DFT results

r2SCAN + spin-orbit coupling predicts that Sr2PbTiO6 (P21/c, No. 14) has a valence-band spin splitting Δv of 0.00 meV, a spin-splitting parameter α of the valence band of 0.00 eV Å, a conduction-electron spin splitting of 0.00 meV and a spin-splitting strength α in the conduction band of 0.00 eV Å. r2SCAN + spin-orbit coupling gives HfNH (F-43m) a valence-band spin splitting Δv of 6 meV and a conduction-electron spin splitting of 0.00 meV. r2SCAN + spin-orbit coupling predicts that NaTlCaF6 (P42nm, No. 102) has a valence-band spin splitting Δv of 0.00 meV and a conduction-electron spin splitting of 0.00 meV. r2SCAN + spin-orbit coupling predicts that KLiV2O6 (C2/c, No. 15) has a valence-band spin splitting Δv of 0.00 meV, a spin-splitting parameter α of the valence band of 0.00 eV Å, a conduction-electron spin splitting of 0.00 meV and a spin-splitting strength α in the conduction band of 0.00 eV Å. r2SCAN + spin-orbit coupling predicts that C10H20ClNO3 (Cc, No. 9) has a valence-band spin splitting Δv of 19 meV and a conduction-electron spin splitting of 0.00 meV. r2SCAN + spin-orbit coupling gives C12H23N2P (Cmc21) a valence-band spin splitting Δv of 0.00 meV and a conduction-electron spin splitting of 0.00 meV. r2SCAN + spin-orbit coupling gives C10H10Br2HgN6O2 (P-1, No. 2) a valence-band spin splitting Δv of 0.00 meV, a spin-splitting parameter α of the valence band of 0.00 eV Å, a conduction-electron spin splitting of 0.00 meV and a spin-splitting strength α in the conduction band of 0.00 eV Å. r2SCAN + spin-orbit coupling predicts that BaMoTeO5F2 (P21/c, No. 14) has a valence-band spin splitting Δv of 0.00 meV, a spin-splitting parameter α of the valence band of 0.00 eV Å, a conduction-electron spin splitting of 0.00 meV and a spin-splitting strength α in the conduction band of 0.00 eV Å. r2SCAN + spin-orbit coupling gives NH4Ge3O4(BO4) (P-1, No. 2) a valence-band spin splitting Δv of 0.00 meV, a spin-splitting parameter α of the valence band of 0.00 eV Å, a conduction-electron spin splitting of 0.00 meV and a spin-splitting strength α in the conduction band of 0.00 eV Å. r2SCAN + spin-orbit coupling predicts that CsS2 (I-42d, No. 122) has a valence-band spin splitting Δv of 0.00 meV and a conduction-electron spin splitting of 0.00 meV. r2SCAN + spin-orbit coupling predicts that CoAuS2 (P2/c, No. 13) has a valence-band spin splitting Δv of 0.00 meV, a spin-splitting parameter α of the valence band of 0.00 eV Å, a conduction-electron spin splitting of 0.00 meV and a spin-splitting strength α in the conduction band of 0.00 eV Å. r2SCAN + spin-orbit coupling gives K4RuH6 (R-3c) a valence-band spin splitting Δv of 0.00 meV, a spin-splitting parameter α of the valence band of 0.00 eV Å, a conduction-electron spin splitting of 0.00 meV and a spin-splitting strength α in the conduction band of 0.00 eV Å. r2SCAN + spin-orbit coupling predicts that RbScF4 (Cmcm, No. 63) has a valence-band spin splitting Δv of 0.00 meV, a spin-splitting parameter α of the valence band of 0.00 eV Å, a conduction-electron spin splitting of 0.00 meV and a spin-splitting strength α in the conduction band of 0.00 eV Å. r2SCAN + spin-orbit coupling predicts that ZnTeO4 (C2/c) has a valence-band spin splitting Δv of 0.00 meV, a spin-splitting parameter α of the valence band of 0.00 eV Å, a conduction-electron spin splitting of 0.00 meV and a spin-splitting strength α in the conduction band of 0.00 eV Å. r2SCAN + spin-orbit coupling predicts that Sr2CeTa2N6 (I4/mmm, No. 139) has a valence-band spin splitting Δv of 0.00 meV, a spin-splitting parameter α of the valence band of 0.00 eV Å, a conduction-electron spin splitting of 0.00 meV and a spin-splitting strength α in the conduction band of 0.00 eV Å. r2SCAN + spin-orbit coupling predicts that BaSrSiO4 (P21/m, No. 11) has a valence-band spin splitting Δv of 0.00 meV, a spin-splitting parameter α of the valence band of 0.00 eV Å, a conduction-electron spin splitting of 0.00 meV and a spin-splitting strength α in the conduction band of 0.00 eV Å.